First-principles data

DFT (r2SCAN) predicts that Ta4GeC2N [P-6m2] has an electron occupation of the 2p subshell per carbon atom of 3.3, a centroid of the occupied C 2p PDOS (E<sub>F</sub> = 0) of -5.61 eV, an electron occupation of the 2p subshell per nitrogen atom of 4.2 and a centroid of the occupied N 2p PDOS (E<sub>F</sub> = 0) of -5.51 eV.

DFT (r2SCAN) predicts that BiZnY<sub>4</sub> [F-43m, no. 216] has a magnetic moment on the bismuth atom of -0.05 Bohr magnetons.

r²SCAN+rVV10 shifted to the HSE06 gap predicts that CsCuS6 [P-1] has a refractive index for 589 nm light polarised at an angle of 12° to the a-axis of 2.25, a refractive index (589 nm, 16° from c) of 2.61 and a refractive index at 589 nm nearly normal to the ac plane of 2.88.

DFT (r2SCAN) predicts that Sb-121 Moessbauer spectrometry of BiMg<sub>4</sub>SbN [Cmcm, no. 63] has a Sb isomer shift δ (vs. InSb) of 0.40 mm/s, a Sb quadrupole coupling constant of 1.43 mm/s, an antimony electric field gradient (V<sub>zz</sub>) of -3.27 ×10²¹ V/m² and an EFG asymmetry parameter η at the Sb site of 0.64.

r²SCAN+U gives PtCu<sub>2</sub>Ho<sub>2</sub>Ba<sub>3</sub>O<sub>10</sub> [C2/m, no. 12] an electron occupation of the 5p subshell per barium atom of 5.9, a normalized first moment of the occupied Ba 5p projected density of states about the VBM of -11.24 eV, an electron occupation of the 5d subshell per holmium atom of 1.3, a normalized first moment of the occupied Ho 5d projected density of states about the VBM of -2.86 eV, an electron occupation of the 3d subshell per copper atom of 9.3 and a normalized first moment of the occupied Cu 3d projected density of states about the VBM of -3.84 eV.

r²SCAN+rVV10 predicts that Ag3NbSe4 [P-43m] has a valence-band separation E<sub>v1</sub> − E<sub>v2</sub> of 0.00 eV.

DFT (r2SCAN) gives Sc3O2N [Immm] a NN Sc–N separation of 2.18 angstrom and a NN Sc–O separation of 2.23 angstrom.

DFT (r2SCAN) gives BeZnS<sub>2</sub> [Pmc2<sub>1</sub>, no. 26] an electron occupation of the 3d subshell per zinc atom of 10, a normalized first moment of the occupied Zn 3d projected density of states about the VBM of -6.23 eV, an electron occupation of the 3p subshell per sulfur atom of 4.9 and a normalized first moment of the occupied S 3p projected density of states about the VBM of -2.82 eV.

DFT (r2SCAN) predicts that Sc2HfZrO [P4/mmm] has an electronic density of states at the Fermi level N(E<sub>F</sub>) of 0.82 per eV per atom.

DFT (r2SCAN) gives Ni<sub>2</sub>Zr<sub>3</sub>Si<sub>3</sub> [Cmcm, no. 63] an average atomic basin volume of zirconium from Bader analysis of 14.5 Å^3, an average atomic basin volume of nickel from Bader analysis of 14.2 Å^3 and an average atomic basin volume of silicon from Bader analysis of 17.5 Å^3.

DFT (r2SCAN) gives Mn<sub>2</sub>WTi<sub>3</sub> [P4/mmm, no. 123] an unsigned on-site spin magnetic moment (Mn, w/ SOC) of 3.16 Bohr magnetons.

DFT (r2SCAN) predicts that Ga<sub>3</sub>CoCa [I4mm, no. 107] has an average atomic basin volume of calcium from Bader analysis of 13.8 Å^3, an average atomic basin volume of cobalt from Bader analysis of 17.1 Å^3 and an average atomic basin volume of gallium from Bader analysis of 19.8 Å^3.

DFT (r2SCAN) predicts that V<sub>2</sub>Sr<sub>2</sub>O<sub>7</sub> [C2/m, no. 12] has a valence-band separation E<sub>v1</sub> − E<sub>v2</sub> of 0.12 eV.

r²SCAN+rVV10 gives Ca<sub>3</sub>PBr<sub>3</sub> [I4<sub>1</sub>32, no. 214] an effective mass of electrons of 0.66 m₀.

DFT (r2SCAN) gives Cs3KCd2F9 [P-3m1] a saturation magnetisation μ_0M_s of 0.040 T and a P(E<sub>F</sub>) of -100 %.

r²SCAN+rVV10 predicts that GaAgTe<sub>2</sub> [P2<sub>1</sub>/c, no. 14] has an n-type DOS effective mass of 0.10 m₀, an effective density of states in the conduction band at 300 K of 8.4e+17 cm⁻³, an E<sub>CB2</sub> − E<sub>CB1</sub> of 0.15 eV, a m<sub>h</sub>* of 1.1 m₀, a hole density-of-states effective mass of 1.3 m₀ and a valence-band effective DOS at 300 K of 3.7e+19 cm⁻³.

DFT (r2SCAN) gives Ir<sub>2</sub>Y<sub>5</sub>Ge [I4/mcm, no. 140] an electronic density of states N(E<sub>F</sub>) with SO coupling of 0.86 per eV per atom.

hybrid DFT (HSE06) predicts that SnAg<sub>2</sub>SrSe<sub>2</sub>S<sub>2</sub> [C2, no. 5] has a theoretical E<sub>g</sub> (direct) of 1.39 eV, a theoretical band-gap energy (incl. SOC) of 0.81 eV and a theoretical min. direct gap (incl. SOC) of 1.39 eV.

r²SCAN+U+rVV10 predicts that VCsCl<sub>3</sub> [P6<sub>3</sub>/mmc, no. 194] has an effective mass of electrons of 5.20 m₀.

r²SCAN+U predicts that ScMn<sub>2</sub>O<sub>6</sub> [P-31m, no. 162] has a free-carrier plasma frequency of 1.11 eV, an RMS Fermi velocity of 0.70 ×10⁵ m/s, a bulk resistivity × electron mean free path of 31.0 ×10⁻¹⁶ Ω m², a lowest free-carrier plasma energy of 1.05 eV, a max. plasma freq. of 1.21 eV and an electrical resistivity times electron mean free path (ρ·λ) for transport along the best axis of 27.4 ×10⁻¹⁶ Ω m².

r²SCAN+U gives ReFeF<sub>6</sub> [C2/m, no. 12] a mean Fe spin magnetic moment including the spin polarization it induces of 4 Bohr magnetons and a mean Re spin magnetic moment including the spin polarization it induces of 3 Bohr magnetons.

DFT (r2SCAN) predicts that CoMgLa<sub>3</sub> [Pm-3m, no. 221] has a reflection dip wavelength λ<sub>dip</sub> of 450 nm and a R<sub>min</sub> at the reflectivity dip of 46 %.

DFT (r2SCAN) predicts that In<sub>2</sub>MgLa<sub>9</sub> [P4/mmm, no. 123] has a distance between nearest lanthanum atoms of 3.52 angstrom, a NN La–In separation of 3.58 angstrom and a NN La–Mg separation of 3.62 angstrom.

DFT (r2SCAN) gives Rh<sub>6</sub>MoMg<sub>5</sub> [Immm, no. 71] a C11 of 252 GPa, a C12 of 101 GPa, a C13 of 81.3 GPa, a C22 of 216 GPa, a C23 of 103 GPa and a C33 of 252 GPa.